Simulation summary

compound, space group, method, result
Rb2OsO2Br4, I4/mmm, r²SCAN+rVV10, ΔEf -1.26 eV/atom
Ta2Be2C3, R-3m, r²SCAN, ρ 10.57 g/cm³; energy relative to the most stable decomposition products 24 meV/atom; E_coh 7.11 eV/atom; Fermi-level density of states 0.16 per eV per atom
monoclinic AgTcCl6, C2/c, r²SCAN+rVV10, magnetic moment 0.25 μB per atom
tetragonal Sr2ZnO2Cl2, I4/mmm, r²SCAN, O-p weight at the VB edge 77 %